DFT results

La3Ni2In3 [C2/m, monoclinic]; r2SCAN meta-GGA; electrons per atom (filled shells, In 5s): 1.2; band centre from the Fermi level (filled shells, In 5s): -5.65 eV; electrons per atom (filled shells, In 5p): 2.1; band centre from the Fermi level (filled shells, In 5p): -1.89 eV
LaSc3Ni8 [P3m1, trigonal]; r2SCAN meta-GGA; electrons per atom (filled shells, Ni 3d): 8.8; band centre from the Fermi level (filled shells, Ni 3d): -1.98 eV
Tl6SnBr8 [R-3]; r²SCAN+rVV10; electrons per atom (filled shells, Br 4p): 5.4; band centre from the valence band top (filled shells, Br 4p): -2.01 eV
MgCuAl [Imma]; r2SCAN meta-GGA; electrons per atom (filled shells, Cu 3d): 9.8; band centre from the Fermi level (filled shells, Cu 3d): -3.87 eV; electrons per atom (filled shells, Al 3p): 3.1; band centre from the Fermi level (filled shells, Al 3p): -3.70 eV
Ni6Ga2H [Fm-3m, cubic]; r2SCAN meta-GGA; electrons per atom (filled shells, H 1s): 1.3; band centre from the Fermi level (filled shells, H 1s): -8.09 eV
SrP7 [P2_1/c, monoclinic]; r2SCAN meta-GGA; electrons per atom (filled shells, P 3p): 3.5; band centre from the valence band top (filled shells, P 3p): -3.86 eV
Ba2CePaS6 [P2_1/c, monoclinic]; r²SCAN+rVV10; electrons per atom (filled shells, Ba 5p): 6.0; band centre from the valence band top (filled shells, Ba 5p): -13.65 eV; electrons per atom (filled shells, Ce 5d): 1.8; electrons per atom (filled shells, Ce 4f): 1.2; band centre from the valence band top (filled shells, Ce 4f): -0.32 eV; electrons per atom (filled shells, Pa 6d): 2.8
Rb2Cu3FeF12 [P1, triclinic]; r²SCAN+U; electrons per atom (filled shells, F 2p): 5.7; band centre from the valence band top (filled shells, F 2p): -3.21 eV
cubic CsMgPO4·6H2O; r2SCAN meta-GGA; electrons per atom (filled shells, Cs 5p): 6.0; band centre from the valence band top (filled shells, Cs 5p): -6.50 eV; electrons per atom (filled shells, H 1s): 0.4; band centre from the valence band top (filled shells, H 1s): -6.89 eV; electrons per atom (filled shells, P 3p): 1.1; band centre from the valence band top (filled shells, P 3p): -4.28 eV
Li2PdH5 [Cmcm, orthorhombic]; r2SCAN meta-GGA; electrons per atom (filled shells, Pd 4d): 9.1; band centre from the Fermi level (filled shells, Pd 4d): -5.12 eV; electrons per atom (filled shells, H 1s): 1.3; band centre from the Fermi level (filled shells, H 1s): -5.35 eV
KCaHfSbO6 [F-43m, cubic]; r2SCAN meta-GGA; electrons per atom (filled shells, Sb 5p): 1.0; band centre from the valence band top (filled shells, Sb 5p): -4.76 eV; electrons per atom (filled shells, O 2p): 5.1; band centre from the valence band top (filled shells, O 2p): -2.15 eV
LaMg3Pd2 [C2/m, monoclinic]; r2SCAN meta-GGA; electrons per atom (filled shells, La 5d): 2.2; band centre from the Fermi level (filled shells, La 5d): -2.04 eV; electrons per atom (filled shells, La 4f): 0.2; band centre from the Fermi level (filled shells, La 4f): -1.94 eV; electrons per atom (filled shells, Pd 4d): 9.5; band centre from the Fermi level (filled shells, Pd 4d): -3.34 eV
GaC5NH5I3 [P-1]; r²SCAN+rVV10; electrons per atom (filled shells, N 2p): 3.5; band centre from the valence band top (filled shells, N 2p): -5.61 eV; electrons per atom (filled shells, H 1s): 0.7; band centre from the valence band top (filled shells, H 1s): -6.20 eV; electrons per atom (filled shells, Ga 4s): 1.0; band centre from the valence band top (filled shells, Ga 4s): -6.85 eV
La3Pd2Ga3 [P-62m]; r2SCAN meta-GGA; electrons per atom (filled shells, Ga 4s): 1.2; band centre from the Fermi level (filled shells, Ga 4s): -5.83 eV; electrons per atom (filled shells, Ga 4p): 2.0; band centre from the Fermi level (filled shells, Ga 4p): -1.85 eV
Ca3InSb3 [Pnma]; r²SCAN+rVV10; electrons per atom (filled shells, In 5s): 1.1; band centre from the valence band top (filled shells, In 5s): -6.65 eV; electrons per atom (filled shells, In 5p): 2.1; electrons per atom (filled shells, Sb 5s): 1.7; band centre from the valence band top (filled shells, Sb 5s): -9.04 eV; electrons per atom (filled shells, Sb 5p): 4.5
K3Ag2PbCl9 [P-3m1, trigonal]; r²SCAN+rVV10; electrons per atom (filled shells, K 3p): 6.0; band centre from the Fermi level (filled shells, K 3p): -13.17 eV; electrons per atom (filled shells, Ag 4d): 9.6; band centre from the Fermi level (filled shells, Ag 4d): -3.25 eV; electrons per atom (filled shells, Pb 6s): 1.7; band centre from the Fermi level (filled shells, Pb 6s): -7.13 eV